First-principles data

CsHfIO6 (P312) by r2SCAN+rVV10 (remark: without LO-TO splitting) => highest Γ-point phonon frequency 701 cm⁻¹
NaTaO3 (No. 160) by r²SCAN (remark: without LO-TO splitting) => highest Γ-point phonon frequency 610 cm⁻¹